Simulation summary

## TiN(100) (clean surface), C atom (bonded to H and 2 C, and to Ti of the surface; C-C 1.36 to 1.48 Å, C-surface Ti 2.74 Å; one of 2 alike) of intact adsorbed pyridine, coverage 0.86 × 10¹⁴ cm⁻²
RPBE ΔSCF on r2SCAN+rVV10 geometries results
remark: its lab check passed, but had no case like this
core-level C 1s binding energy (from the Fermi level, calibrated to one measured line): 284.38 eV

## bare cubic TaN(100), distorted, C atom (bonded to H and 2 C, and to Ta of the surface; C-C 1.49 Å, C-surface Ta 2.32 Å) of intact adsorbed pyridine, coverage 0.65 per nm²
PBEsol ΔSCF on r2SCAN+rVV10 geometries results
remark: its lab check passed, but had no case like this; the thin slab distorts; the surface is metastable, as it has a lower form; the slab is probably too thin, so it may be 0.4 eV off
core-level C 1s binding energy (from the Fermi level, calibrated to one measured line): 284.34 eV

## SiO2(101) (α-cristobalite, single SiOH: 4.9 nm⁻²), C atom (in a molecule with no bond to the surface; bonded to H and 2 C; one of 5 alike) of intact adsorbed benzaldehyde, coverage 0.61 × 10¹⁴ cm⁻²
PBEsol ΔSCF on r2SCAN+rVV10 geometries results
remark: its lab check passed, but had no case like this
core-level C 1s binding energy (from the vacuum level of the adsorbate-free surface, calibrated to one measured line): 290.58 eV

## bare Pt(111), C atom (in C5MoO5; bonded to O and Mo; one of 2 alike) of the adsorbed product of the step Mo(CO)6 → Mo(CO)5* + CO*, coverage 0.94 per nm²
RPBE ΔSCF on r2SCAN+rVV10 geometries results
remark: its lab check passed, but had no case like this; the program warned about the relaxation's electronic state; the product may have lower forms
core-level C 1s binding energy (from the Fermi level, calibrated to one measured line): 285.49 eV

## hydroxylated wurtzite ZnO(0001), with 5.6 bridging OH per nm², C atom (in C2H5O3Zn; bonded to 2 H, C and Zn) of the adsorbed product of the step O-ZnEt* + O3 → O-Zn(CH2CH2-OOOH)* (earlier: ZnEt2 binds at O-H and loses Et as C2H6), coverage 0.92 per nm²
r2SCAN ΔSCF on r2SCAN+rVV10 geometries results
remark: its lab check passed, but had no case like this; the slab has an unscreened polarization field; the slab's own field lowers the top's lines by roughly 0.2 eV against the substrate's; the product may have lower forms
core-level C 1s binding energy (from the vacuum level of the adsorbate-free surface, calibrated to one measured line): 287.37 eV

## gaseous butanol (BuOH), C atom (bonded to 2 H and 2 C; C-C 1.51 to 1.52 Å), isolated molecule
RPBE ΔSCF on r2SCAN+rVV10 geometries results
core-level C 1s binding energy (from the vacuum level, calibrated to one measured line): 290.45 eV
core-level C 1s binding-energy shift (relative to C bonded to 4 H in gaseous CH4): -0.39 eV

## Si(100)-(2×1):H,OH with one of each on every dimer and all OH along the same edge of the row, C atom (in a molecule with no bond to the surface; bonded to 2 O and C) of intact adsorbed acetic acid, coverage 0.85 × 10¹⁴ cm⁻²
r2SCAN ΔSCF on r2SCAN+rVV10 geometries results
remark: at best metastable, as a reacted form is lower; less sure, as electrons probably drifted into a level that the hole pulls down; a charge-transfer final state, so the main line may lie higher
core-level C 1s binding energy (from the vacuum level of the adsorbate-free surface, calibrated to one measured line): 292.92 eV

## gaseous bis(1-dimethylamino-2-methyl-2-propoxo)tin (Sn(dmamp)2), C atom (bonded to 3 H and N; one of 4 alike), free molecule
PBEsol ΔSCF on r2SCAN+rVV10 geometries results
core-level C 1s binding energy (from the vacuum level, calibrated to one measured line): 290.93 eV
core-level C 1s binding-energy shift (relative to C bonded to 4 H in gaseous CH4): 0.09 eV

## pristine Mo(110), C atom (bonded to O and 2 C, and to Mo of the surface) of intact adsorbed acetylacetone (enol), coverage 0.89 × 10¹⁴ cm⁻²
r2SCAN ΔSCF on r2SCAN+rVV10 geometries results
remark: its lab check passed, but had no case like this
core-level C 1s binding energy (from the Fermi level, calibrated to one measured line): 285.94 eV

## pristine W(110), C atom (in C6H15NSi; bonded to H, N and 2 C; one of 2 alike) of reacted SiH3(NiPr2) (split into C6H16NSi (on W) and H (on W)), coverage 0.88 × 10¹⁴ cm⁻²
PBEsol ΔSCF on r2SCAN+rVV10 geometries results
remark: its lab check passed, but had no case like this; other products may be lower
core-level C 1s binding energy (from the Fermi level, calibrated to one measured line): 285.73 eV

## amorphous Si3N4 surface with 4.3 NH2 and 4.3 NH groups per nm², C atom (in C3H9Si; bonded to 3 H and Si; one of 3 alike) of the adsorbed product of the step N-H* + SiMe3(NMe2) → N-SiMe3* + HNMe2, coverage 0.86 × 10¹⁴ cm⁻²
HSE06 ΔSCF on r2SCAN+rVV10 geometries results
remark: its lab check passed, but had no case like this; one small patch, and a learned potential made the glass; the surface is metastable, as it has a lower form; the product may have lower forms
core-level C 1s binding energy (from the vacuum level of the adsorbate-free surface, calibrated to one measured line): 288.38 eV

## bare Ta(110), C atom (in C2H3O; bonded to 3 H and C) of reacted acetic acid (split into C2H3O (on Ta) and OH (on Ta)), coverage 0.81 per nm²
PBEsol ΔSCF on r2SCAN+rVV10 geometries results
remark: other products may be lower
core-level C 1s binding energy (from the Fermi level, calibrated to one measured line): 284.76 eV

## RuAl(110) (clean surface), C atom (in C5MoO5; bonded to O and Mo, and to 2 Ru of the surface; one of 2 alike) of reacted Mo(CO)6 (split into C5MoO5 (on Al and Ru) and CO (on Al and Ru)), coverage 1.00 × 10¹⁴ cm⁻²
RPBE ΔSCF on r2SCAN+rVV10 geometries results
remark: its lab check passed, but had no case like this; other products may be lower
core-level C 1s binding energy (from the Fermi level, calibrated to one measured line): 285.22 eV

## bare C54-TiSi2(001), C atom (in C3H9Si; bonded to 3 H and Si; one of 2 alike) of reacted SiHMe3 (split into C3H9Si (on Si and Ti) and H (on Si and Ti)), coverage 0.64 per nm²
RPBE ΔSCF on r2SCAN+rVV10 geometries results
remark: its lab check passed, but had no case like this; the thin slab distorts; the surface is metastable, as it has a lower form; other products may be lower
core-level C 1s binding energy (from the Fermi level, calibrated to one measured line): 284.46 eV

## hydroxylated monoclinic HfO2(-111) surface (2.3 terminal OH/nm², 2.3 bridging OH/nm²), C atom (in C6H17HfN2; bonded to 3 H and C; one of 2 alike) of the adsorbed product of the step O-Hf(NEtMe)3* → O-HfH(NEtMe)2* + MeN=CHMe (earlier: Hf(NEtMe)4 binds at O-H and loses NEtMe as HNEtMe), coverage 0.76 × 10¹⁴ cm⁻²
PBEsol ΔSCF on r2SCAN+rVV10 geometries results
remark: its lab check passed, but had no case like this; the product may have lower forms
core-level C 1s binding energy (from the vacuum level of the adsorbate-free surface, calibrated to one measured line): 289.97 eV

## gaseous 1,4-di-tert-butyl-1,4-diazabutadiene (tBu-dad), C atom (bonded to H, N and C; one of 2 alike), free molecule
r2SCAN ΔSCF on r2SCAN+rVV10 geometries results
core-level C 1s binding energy (from the vacuum level, calibrated to one measured line): 291.14 eV
core-level C 1s binding-energy shift (relative to C bonded to 4 H in gaseous CH4): 0.30 eV
initial-state part of the C 1s shift (relative to C bonded to 4 H in gaseous CH4): 1.60 eV
final-state (screening) part of the C 1s shift (relative to C bonded to 4 H in gaseous CH4): -1.30 eV

## amorphous InGaZnO4 surface at a coverage of 6.9 OH per nm², C atom (in CH4AlO; bonded to 3 H and Al) of the adsorbed product of the step O-AlMe2* + H2O → O-AlMe(OH)* + CH4 (earlier: AlMe3 monomer binds at O-H and loses Me as CH4), coverage 0.86 × 10¹⁴ cm⁻²
HSE06 ΔSCF on r2SCAN+rVV10 geometries results
remark: its lab check passed, but had no case like this; one small patch, and a learned potential made the glass; the surface is metastable, as it has a lower form; the product may have lower forms
core-level C 1s binding energy (from the vacuum level of the adsorbate-free surface, calibrated to one measured line): 287.86 eV

## amorphous Al2O3 surface at a coverage of 7.2 OH per nm², C atom (bonded to 2 H, and to O and Al of the surface) of intact adsorbed CH2, coverage 0.90 × 10¹⁴ cm⁻²
PBEsol ΔSCF on r2SCAN+rVV10 geometries results
remark: one small patch, and a learned potential made the glass; the surface is metastable, as it has a lower form; at best metastable, as a reacted form is lower; a bond of the surface opens
core-level C 1s binding energy (from the vacuum level of the adsorbate-free surface, calibrated to one measured line): 290.38 eV

## pristine Ru(0001), C atom (in C4H11OSi; bonded to 3 H and Si) of reacted SiMe3(OEt) (split into C4H11OSi (on Ru) and CH3 (on Ru)), coverage 0.99 × 10¹⁴ cm⁻²
PBEsol ΔSCF on r2SCAN+rVV10 geometries results
remark: its lab check passed, but had no case like this; other products may be lower
core-level C 1s binding energy (from the Fermi level, calibrated to one measured line): 283.40 eV

## pristine Rh(111), C atom (in CO; bonded to O, and to 3 Rh of the surface; one of 2 alike) of reacted Mo(CO)6 (split into C4MoO4 (on Rh) and 2 × CO (on Rh)), coverage 1.01 × 10¹⁴ cm⁻²
PBEsol ΔSCF on r2SCAN+rVV10 geometries results
remark: its lab check passed, but had no case like this; other products may be lower
core-level C 1s binding energy (from the Fermi level, calibrated to one measured line): 285.39 eV

## GaN(10-10) (clean surface), C atom (bonded to 3 H and C) of intact adsorbed acetic acid, coverage 1.01 × 10¹⁴ cm⁻²
PBEsol ΔSCF on r2SCAN+rVV10 geometries results
remark: its lab check passed, but had no case like this; at best metastable, as a reacted form is lower
core-level C 1s binding energy (from the vacuum level of the adsorbate-free surface, calibrated to one measured line): 288.94 eV

## bare Cu(111), C atom (in C2H5S; bonded to 2 H, C and S) of the adsorbed product of the step EtSH → SEt* + H* (EtSH dissociates at a bond to H), coverage 1.14 per nm²
r2SCAN ΔSCF on r2SCAN+rVV10 geometries results
remark: its lab check passed, but had no case like this; the product may have lower forms
core-level C 1s binding energy (from the Fermi level, calibrated to one measured line): 284.60 eV

## ZrO2(-111) (monoclinic, hydroxylated, bridging OH at 4.5 nm⁻²), C atom (in C7H12HfNO; bonded to H, 2 C and Hf; one of 5 alike) of the adsorbed product of the step O-Hf(C5H5)(NMe2)2* + H2O → O-Hf(C5H5)(NMe2)(OH)* + HNMe2 (earlier: HfCp(NMe2)3 binds at O-H and loses NMe2 as HNMe2), coverage 0.75 × 10¹⁴ cm⁻²
PBEsol ΔSCF on r2SCAN+rVV10 geometries results
remark: its lab check passed, but had no case like this; the product may have lower forms
core-level C 1s binding energy (from the vacuum level of the adsorbate-free surface, calibrated to one measured line): 289.59 eV

## gaseous tris(methylcyclopentadienyl)yttrium (Y(MeCp)3), C atom (bonded to H, 2 C and Y; C-C 1.41 to 1.42 Å, C-Y 2.65 Å; one of 6 alike), free molecule
PBEsol ΔSCF on r2SCAN+rVV10 geometries results
remark: its lab check passed, but lacked some of these elements
core-level C 1s binding energy (from the vacuum level, calibrated to one measured line): 289.52 eV
core-level C 1s binding-energy shift (relative to C bonded to 4 H in gaseous CH4): -1.32 eV